- YGaAl in P6₃/mmc, no. 194: DFT (r2SCAN) enthalpy of formation -0.66 eV/atom
- NaZn2O2 in I4/mmm: DFT (r2SCAN) enthalpy of formation -0.97 eV/atom
- Ni₄GaO₈ in I-4m2, no. 119: DFT (r2SCAN) enthalpy of formation -1.17 eV/atom
- PbTi₂O₅ in Pbam, no. 55: DFT (r2SCAN) enthalpy of formation -2.81 eV/atom
- ScRhTe in F-43m, no. 216: r2SCANh enthalpy of formation -1.31 eV/atom
- Nb₂SiS in P-6m2, no. 187: DFT (PBEsol) enthalpy of formation -0.83 eV/atom
- hexagonal tantalum diboride: DFT (r2SCAN) enthalpy of formation -0.68 eV/atom; vs lab value: formation enthalpy -209.3 kJ/mol, or -0.7231 eV/atom (hexagonal)
- Lu₂AlO₃(PO₄) in Cm, no. 8: hybrid DFT (HSE06) enthalpy of formation -3.22 eV/atom
- Hf2NbC3 in P-3m1: DFT (r2SCAN) enthalpy of formation -0.95 eV/atom
- Li₄Cu₂Te₃ in P-3m1, no. 164: r2SCAN+D4 enthalpy of formation -0.74 eV/atom
- GaSiPN4 in R3: DFT (r2SCAN) enthalpy of formation -0.85 eV/atom
- Sr₄Ga₆O₁₂Te in I-43m, no. 217: DFT (r2SCAN) enthalpy of formation -2.39 eV/atom
- Hf₃ZnN in Cmcm, no. 63: DFT (r2SCAN) enthalpy of formation -0.98 eV/atom
- Y₃CN in C2/m, no. 12: DFT (r2SCAN) enthalpy of formation -0.99 eV/atom
- Cs₂(NO₃)(N₃) in R3m, no. 160: r2SCAN+rVV10 enthalpy of formation -0.67 eV/atom
- B-Nb2O5 in C2/c: DFT (r2SCAN) enthalpy of formation -2.89 eV/atom; vs lab value: Nb2O5 (phase not stated): formation enthalpy -1903.3 kJ/mol